Simulation summary

Mn$_{4}$GaAlN$_{2}$ (P$\bar{6}$m2) by PET-OMat-S (machine-learned potential) => formation energy -0.35 eV per atom
PtCo2CuAl4 (R-3m), on the lattice of NiCo2CuAl4 by BLYP => computed band gap 0.00 eV
Ca$_{2}$ScAgS$_{4}$ (P2/m), +1.2% uniaxial strain along [100] by DFT (r2SCAN) (remark: doubtful) => electron effective mass 0.62 electron masses
Hf$_{3}$TiO$_{8}$ (R$\bar{3}$m) by PBEsol+DMFT => largest lasting moment of a d shell in the paramagnet 0.022 μB, largest instantaneous moment of a d shell 1.140 μB
SbTiO$_{3}$ (R3m) by hybrid DFT (HSE06) => magnetic moment 0.20 μB per atom
BaTlO6I (P312) by DFT (PBEsol) => volume 16.6 Å³ per atom
Hf$_{5}$ZrSe$_{3}$ (R3) by HISS => computed band gap 0.00 eV
PdCu2Zn2 (R-3m) by hybrid DFT (HSE06) (remark: doubtful: it includes the strain energy of another functional's geometry) => formation energy -0.31 eV per atom
Sc$_{6}$Fe$_{3}$Zn$_{3}$BC$_{2}$ (C2/m) by PET-OMat-S (machine-learned potential) => formation energy -0.38 eV per atom
CrS2 (Fmm2) by RPA@PBEsol (remark: doubtful: it includes the strain energy of another functional's geometry) => formation energy -0.81 eV per atom
CsKTeSe (P3m1) by WC => hole mass (harmonic mean over directions) 1.874 m_e
CsMg$_{3}$ZnPAs$_{2}$ (Pmm2), -1.5% biaxial strain in the (010) plane by GAM (remark: doubtful) => hole mass (harmonic mean over directions) 0.420 m_e
Ga$_{7}$AlTeSe$_{7}$ (P3m1) by r2SCAN+D3(BJ) => computed smallest direct gap 1.095 eV
C12H8Br2AuN4 (P-1, No. 2) by rVV10 => volume 12.6 Å³ per atom
double perovskite Ca$_{2}$LaNbO$_{6}$ by DFT (PBEsol) => electron effective mass 1.11 electron masses
TiSTe (P3m1), on the lattice of HfSTe by HSE06+D3(BJ) => computed smallest direct gap 0.473 eV
N (C222$_{1}$), at 0.5 GPa by HSE06+D3 (remark: doubtful: two programs disagree under rev-vdW-DF2) => lattice constant a 3.971 Å, lattice constant c 6.440 Å, change in volume -8.491 %
ZrPt2Ni (I4/mmm) by DFT (r2SCAN) => lowest optical phonon at the zone centre (negative if imaginary) 108.0 cm⁻¹
As$_{4}$Se$_{2}$S$_{3}$ (C2/c), -2.4% uniaxial strain along [100] by rev-vdW-DF2 => onset of strong absorption (10 per μm) 1.387 eV, reflectance at 589 nm 42.44 %, refractive index at 589 nm 4.013, refractive index at 193 nm 1.566, extinction coefficient at 193 nm 1.849
TaFeTe$_{2}$ (P3m1), spins up-up-down by HSE06+D3(BJ) (remark: doubtful: it includes the strain energy of another functional's geometry) => energy relative to the parallel start -122.7 meV per Fe atom
Sr$_{2}$CuN$_{2}$O$_{8}$ (C2/m) by DFT (PBEsol) (remark: doubtful: two programs disagree under PBEsol) => computed band gap 0.25 eV
Cd$_{5}$Mg$_{2}$Te$_{7}$ (R3m), -2.4% uniaxial strain along [0001] by DFT (r2SCAN) => volume 34.5 Å³ per atom
Bi6S2Te7 (C2/m), -3% biaxial strain in the (100) plane by r2SCAN+D3(BJ) => energy relative to the unstrained cell 10.88 meV/atom, mean in-plane stress, positive in tension -0.919 GPa
K$_{2}$Cu$_{2}$STe (Amm2), on the lattice of Rb2Cu2STe by DFT (r2SCAN) => computed smallest direct gap 1.677 eV